DFT results

formula & space group & case & functional & theoretical smallest direct gap [eV] & expt. \\
\hline
Ge₄SeS₃ & No. 6 & - & HSE06@PBE & 1.689 & - \\
zinc blende ZnSe & - & - & PBE0 & 3.165 & band gap 2.67 eV (zincblende) \\
LaBiAl2O6 & R32 & - & HSE06@PBE & 3.923 & - \\
SnPtS4 & C2/m & +2% biaxial strain in the (100) plane & PBE0@PBE & 2.402 & - \\